At the DFT-PBEsol level, Nb6Mo [C2/m] (remark: without LO-TO splitting) shows a highest zone-center phonon frequency of 224 cm⁻¹.

According to optB88-vdW, rhombohedral Zr3Mo3N4 [R32] has a density of states within about 0.4 eV of the Fermi level of 0.517 states/eV per atom.